First-principles data

* BeF<sub>4</sub>Pb (Pnma): DFT-r2SCAN mean electron effective mass 0.81 m_e